First-principles data

Compound, System, Method, Remark, Result
the reaction CH3C(CH)OH* → CH3C(CH)O* + H* on Mo(110), -, harmonic transition-state theory on optB88-vdW//rev-vdW-DF2, the same calculation in rev-vdW-DF2 missed its lab check on barriers, "log10 k_fwd (s⁻¹) at 200 °C 9.5; log10 k_fwd (s⁻¹) at 300 °C 10.2; log10 k_fwd (s⁻¹) at 400 °C 10.7; 300 °C reverse rate constant per site at unit coverages, log10(k/s⁻¹) 0.1"
conversion of cyclic BBB to open-chain BBB (both adsorbed) on Ru(0001), -, harmonic transition-state theory on RPBE//rev-vdW-DF2, -, "log10 k_fwd (s⁻¹) at 200 °C 11.9; log10 k_fwd (s⁻¹) at 300 °C 12.1; log10 k_fwd (s⁻¹) at 400 °C 12.2; log10(k_−1/s⁻¹), reverse step, T = 300 °C 4.8"
reaction Rh(acac)(CO)2* + O* → Rh(CO)2* + CH3C(O)2CHC(CH3)O* on Rh(111) precovered with 5.1 O per nm², "1.57 nm² cell, acac: acetylacetonate", harmonic transition-state theory on rev-vdW-DF2, "this method missed its lab check on clean surfaces' barriers; the barrier may be too low, as DFT didn't follow the whole path; DFT didn't follow the whole path; may be too fast, as any rise to the separated fragments isn't counted", "log10 of the forward rate coefficient in s⁻¹ per surface site at 200 °C, for unit coverages of the reactants -4.4; log10 of the forward rate coefficient in s⁻¹ per surface site at 300 °C, for unit coverages of the reactants -1.3; log10 of the forward rate coefficient in s⁻¹ per surface site at 400 °C, for unit coverages of the reactants 0.9"